DFT results

rev-vdW-DF2 gives splitting of chemisorbed SiBrI₃ into adsorbed SiBrI₂ and an iodine adatom on Si-terminated Mo₃Si(110) (remark: this method missed its lab check; the barrier may be too low, as DFT didn't follow the whole path; it probably has a faster way to split) an E_a from the adsorbed reactant of 0.18 eV and a transition-state energy referenced to the vapor-phase reactant of -2.31 eV.

a collision-limit estimate on ωB97M(2)//PBE0-D3(BJ) gives the gas-phase reaction In(iPr-fmd)3 → In(iPr-fmd)2 + iPr-fmd (iPr-fmd: N,N'-diisopropylformamidinato) (remark: not checked against measurements) a log10 of the upper limit to the high-pressure-limit rate constant (s⁻¹) at 200 °C of -16.1, a log10 of the upper limit to the high-pressure-limit rate constant (s⁻¹) at 300 °C of -9.3 and a log10 of the upper limit to the high-pressure-limit rate constant (s⁻¹) at 400 °C of -4.4.

scalar-relativistic PBE0 gives a two-atom system of uncharged Ni and Sn in free space (lowest electronic state found, unrestricted calculation) (remark: unlike r2SCAN's) a net number of unpaired spins at a separation of 0.35 Å of 0.00 and a net number of unpaired spins at a separation of 2.2 Å of 2.

r2SCAN+rVV10 gives wurtzite AlN with Li on 8.33% of the cation sites and Hf on 16.7% of the cation sites (stress-free, one quasi-random Al36Hf8Li4N48 cell, single domain) a clamped-ion piezoelectric stress constant e33 of -0.46 C/m², an internal-strain contribution to the piezoelectric constant e33 of 2.84 C/m² and an unrelaxed-ion elastic constant C33 of 417 GPa.

r2SCAN gives molybdenum tetraphosphide [#15] (r²SCAN geometry, a < c < b setting) (remark: its Fermi surface is small, so slight doping could change this greatly) a ρ×λ figure of merit (constant mean free path, from the isotropic average of the conductivity tensor) of 174 ×10⁻¹⁶ Ω m².

r2SCAN+rVV10 gives the reaction GeH3* → GeH2* + H* (decomposition of an adsorbed fragment; the group's H moves to a surface Si atom that is three or more bonds from its site, and its Ge atom bonds to a surface Ge atom that is two bonds from its site) at the two atoms of one dimer (Si-GeH3 and Si-H) on otherwise clean 2×1-reconstructed Si(001) with one Ge atom at the closest like top site that shares no bond with the site (surface supercell of 2.36 nm²) (remark: a bare dimer is flat rather than buckled in some state) a zero-point vibrational energy (ZPVE) correction to the reaction energy of 0.01 eV.

DD-PBE0 on HSE06 geometries gives a Hf interstitial in diamond cubic silicon [#227] (charge +2, spin 1, about C3v symmetry, nucleus: Si with 4 Si at 2.33 to 2.44 Å and 1 Hf at 2.56 Å, 2.56 Å from the atom with the most spin) (remark: the ground state is unsure; the isotropic part lacks core polarization) an isotropic ²⁹Si hyperfine parameter A_iso of 4.52 MHz and an axial component b of the ²⁹Si hyperfine tensor (A∥ = a + 2b) of 1.05 MHz.

ωB97M(2)//PBE0-D3(BJ) gives the gas-phase reaction Ta(OEt)5 → TaH(OEt)4 + MeCHO (remark: not checked against measurements) a ΔrH(298 K) of 195.9 kJ mol⁻¹.

HSE06 on r2SCAN geometries gives a Zn atom (bonded to 4 O at 1.89 to 2.24 Å) in amorphous Ga-Zn oxide (Ga:Zn = 1:2) (defect-free, quenched sample 2) (remark: such values missed their lab check; a learned potential made the glass) a ⁶⁷Zn NQCC (C_Q) of 32.7 MHz.

PBE0-D3(BJ)/SMD//B3LYP-D4 gives the aqueous oxidation of the Si-Ge bond of SiH2F-GeH3 (a cluster model of SiGe) by peracetic acid (3 further explicit waters, etchant at 1 mol/L, multistep oxidation) (remark: this method missed its lab check; the change with temperature is unreliable; ωB97M-V's barriers for Ge and SiGe are far above those from measured etch rates) a lg(k/s⁻¹) per bond from Eyring theory at 80 °C and c(etchant) = 1 mol/L of 2.6.

r2SCAN+rVV10 gives monolayer In₂S₃ in the α-In₂Se₃ structure (at +1% biaxial strain, uniform polarization reversal at fixed lattice, starting with the fourfold metal below and sixfold above, s is the path length over all atoms) (remark: not checked against measurements) an electrostatic potential step ΔV at path length s = 0.3 Å (upper minus lower vacuum) of -1.60 V, an electrostatic potential step ΔV at path length s = 0.6 Å (upper minus lower vacuum) of -1.54 V, an electrostatic potential step ΔV at path length s = 0.91 Å (upper minus lower vacuum) of -1.40 V, an electrostatic potential step ΔV at path length s = 1.24 Å (upper minus lower vacuum) of -1.21 V, an electrostatic potential step ΔV at path length s = 1.52 Å (upper minus lower vacuum) of -0.98 V and an electrostatic potential step ΔV at path length s = 1.83 Å (upper minus lower vacuum) of -0.70 V.

a collision-limit estimate on CCSD(T)//PBE0-D3(BJ) gives the gas-phase reaction ZrCl3(NMe2) → ZrCl3 + NMe2 (remark: not checked against measurements) a log10 of the upper limit to the high-pressure-limit rate constant (s⁻¹) at 200 °C of -23.2, a log10 of the upper limit to the high-pressure-limit rate constant (s⁻¹) at 300 °C of -15.9 and a log10 of the upper limit to the high-pressure-limit rate constant (s⁻¹) at 400 °C of -10.7.

optB88-vdW//rev-vdW-DF2 predicts that the reaction Co(CH3CH(CH2)CH3)(tmeda)Cl* + H* → Co(tmeda)Cl* + CH3CH(CH3)CH3* on Al/Co-terminated CoAl(110) (tmeda: tetramethylethylenediamine) (remark: this method puts whole depositions too far uphill; a bond is so stretched that an adsorbate may be little more than its pieces) has a reaction energy relative to isolated adsorbed species, without coadsorbate interactions of -0.60 eV.

transition-state theory on optB88-vdW//r2SCAN+rVV10 gives the reaction [C2H3O2]* + Ru(tmm)(CO)3 → [C2H3O2]Ru(tmm)(CO)2* + CO (Ru(tmm)(CO)3 = tricarbonyl(trimethylenemethane)ruthenium) at a full inhibitor layer of acetic acid (bound by AcOH + OH* → C2H3O2* + H2O; 5.4 per nm²) on amorphous Al₂O₃ surface bearing 7.2 OH groups per nm² (surface cell area 1.11 nm², p = 10 Pa) (remark: not checked against measurements; an unconfirmed saddle; one patch of a glass that a learned potential made; the reference layer relaxed to a lower form; the slab has a lower form; with estimated vibrations) an Arrhenius activation energy at 250 °C, relative to the adsorbed state of 1.63 eV, a log10(k/s⁻¹) from the adsorbed state at 250 °C of -3.7, a base-10 logarithm of the reverse rate coefficient in s⁻¹ at 250 °C of 6.2 and a lg of the reactive collision probability at the surface at 250 °C of -15.6.

CCSD(T)//ωB97X-D3(BJ) gives the gas-phase dissociative ionization e⁻ + TiF3(NH2) → TiF3 + NH2⁺ + 2 e⁻ (remark: not checked against measurements) a thermodynamic threshold (T = 0 K) of 14.74 eV.

r2SCAN-D4//ωB97X-D3(BJ) predicts that gaseous RuCl2Br (name: bromodichlororuthenium) (remark: not checked against measurements) has a vertical IE of 9.16 eV, an EA_v of 2.74 eV, an electron affinity (adiabatic) of 3.37 eV and a vertical detachment energy of the anion of 3.79 eV.